DFT results

Q: What does r2SCAN+rVV10 give for tetragonal ZnF2(100)/chalcopyrite CuBS2(103)?
A: The work of separation is 0.626 J/m^2, the shortest nearest-neighbour distance across the interface is 1.43 Å and the interfacial dipole energy is -0.386 eV.